Task: estimate the r2SCAN meta-GGA result for LaZr3N4 [Pm-3m].
Answer: V/N 13.6 Å3/atom

Q: What does r2SCAN meta-GGA give for Ta2WC3 [#187]?
A: The V/N is 10.9 Å3/atom.